First-principles data

Within HSE06 hybrid DFT, RbSbBr6 (space group R-3) is found to have a calculated electronic band gap of 1.92 eV.